DFT results

When vanadium(II) selenide (VSe) (Cmcm, no. 63) (+3% [010] uniaxial strain) is calculated with HSE06, the largest spin moment on one atom is 2.512 μB.